Task: estimate the r2SCAN meta-GGA result for F_i at the PtSi(110)/Si(111) interface (1.3×10¹⁴ atoms/cm²) (remark: another sort of site lies lower; a nearly equal site gives another shift; an idealized interface; this method failed its lab check).
Answer: ΔE (interstitial in Si bulk minus main interface site) 1.72 eV, energy at an interstitial site in the interface with respect to the main interfacial site 0.00 eV, relative defect energy of X_Pt in the interface, referred to the main interface site -0.50 eV, E_rel of an interstitial in the PtSi interior vs. the main interface site 2.68 eV and energy at the Pt site in bulk PtSi relative to the main interface site 1.54 eV

Task: estimate the r²SCAN+rVV10 with HSE06 band edges result for hexagonal cobalt (0001)/hexagonal molybdenum ditelluride (0001) (remark: this method failed a lab check: a barrier's change between two metals on one substrate).
Answer: Schottky barrier Φ_n 0.42 eV and Schottky barrier Φ_p 0.79 eV